Computed values

Calculations on a Si atom (in C3H9Si; bonded to 3 C, and to N of the surface) of reacted SiMe3(OMe) (split into C3H9Si (on N) and CH3O (on Ta)) on clean cubic TaN(100) in a distorted geometry (coverage 0.65 per nm²) with PBEsol ΔSCF on r2SCAN+rVV10 geometries (remark: not checked against measurements; the thin slab distorts; the surface is metastable, as it has a lower form; the slab is probably too thin, so it may be 0.4 eV off; other products may be lower) yield a core-level Si 2p3/2 binding-energy shift (relative to Si bonded to O and 3 C in gaseous SiMe3(OMe), after adding the adsorbate-free surface's work function) of -1.58 eV.
With HSE06 ΔSCF on r2SCAN+rVV10 geometries, we obtain for a Si atom (bonded to N and 3 C) of intact adsorbed SiMe3(NMe2) on bare monoclinic HfO2(001) (coverage 0.95 per nm²) (remark: not checked against measurements; the surface is metastable, as it has a lower form; a bond of the surface opens) a core-level Si 2p3/2 binding-energy shift (relative to Si bonded to N and 3 C in gaseous SiMe3(NMe2)) of 0.71 eV.
With RPBE ΔSCF on r2SCAN+rVV10 geometries, we obtain for a Si atom (in Cl3Si; bonded to 3 Cl, and to Ti of the surface) of the adsorbed product of the step SiCl3* → SiCl2* + Cl* (earlier: Si2Cl6 dissociates at its bond to SiCl3; SiCl3 = trichlorosilyl) on bare TiN(100) (coverage 0.86 per nm²) (remark: not checked against measurements; the program warned about the relaxation's electronic state; the product may have lower forms) a core-level Si 2p3/2 binding-energy shift (relative to Si bonded to 3 Cl and Si in gaseous Si2Cl6, after adding the adsorbate-free surface's work function) of -4.56 eV.
Calculations on a Si atom (in SiH3; bonded to 3 H, and to O of the surface) of the adsorbed product of the step SiH3(NiPr2) → SiH3* + NiPr2* on bare rutile TiO2(110) (coverage 0.87 per nm²) with r2SCAN ΔSCF on r2SCAN+rVV10 geometries (remark: not checked against measurements; the product may have lower forms) yield a core-level Si 2p3/2 binding-energy shift (relative to Si bonded to 3 H and N in gaseous SiH3(NiPr2)) of 0.69 eV, an initial-state part of the Si 2p3/2 shift (relative to Si bonded to 3 H and N in gaseous SiH3(NiPr2)) of 2.00 eV and a final-state (screening) part of the Si 2p3/2 shift (relative to Si bonded to 3 H and N in gaseous SiH3(NiPr2)) of -1.31 eV.
With RPBE ΔSCF on r2SCAN+rVV10 geometries, we obtain for a Si atom (bonded to 3 H and Cl, and to Ti of the surface) of intact adsorbed SiH3Cl on clean (001) face of TiSi2 in the C54 structure (coverage 0.64 per nm²) (remark: not checked against measurements; the thin slab distorts; the surface is metastable, as it has a lower form; at best metastable, as a reacted form is lower) a core-level Si 2p3/2 binding-energy shift (relative to Si bonded to 3 H and Cl in gaseous SiH3Cl, after adding the adsorbate-free surface's work function) of -3.87 eV.
With r2SCAN ΔSCF on r2SCAN+rVV10 geometries, we obtain for a Si atom (bonded to 3 O and C) of intact adsorbed (3-aminopropyl)triethoxysilane on (2×2)-O/Ru(0001) (0.25 ML, hcp hollow) (coverage 0.57 per nm²) (remark: not checked against measurements) a core-level Si 2p3/2 binding-energy shift (relative to Si bonded to 3 O and C in gaseous APTES, after adding the adsorbate-free surface's work function) of 0.77 eV, an initial-state part of the Si 2p3/2 shift (relative to Si bonded to 3 O and C in gaseous APTES, after adding the adsorbate-free surface's work function) of 2.39 eV and a final-state (screening) part of the Si 2p3/2 shift (relative to Si bonded to 3 O and C in gaseous APTES, after adding the adsorbate-free surface's work function) of -1.62 eV.
Calculations on a Si atom (bonded to 3 Rh of the surface) of intact adsorbed SiH2 on bare Rh(111) slab (coverage 1.01 per nm²) with PBEsol ΔSCF on r2SCAN+rVV10 geometries (remark: not checked against measurements; partly dissociated, with a bond stretched by over 18%; at best metastable, as a reacted form is lower) yield a core-level Si 2p3/2 binding-energy shift (relative to Si bonded to 2 H in gaseous SiH2, after adding the adsorbate-free surface's work function) of -3.93 eV.
With PBEsol ΔSCF on r2SCAN+rVV10 geometries, we obtain for a Si atom (in F3Si; bonded to 3 F, and to N of the surface) of reacted SiF4 (split into F3Si (on N and Si) and F (on Si)) on β-Si3N4 (0001) surface without adsorbates (coverage 0.67 per nm²) (remark: not checked against measurements; the surface is metastable, as it has a lower form; other products may be lower) a core-level Si 2p3/2 binding-energy shift (relative to Si bonded to 4 F in gaseous SiF4) of -1.51 eV.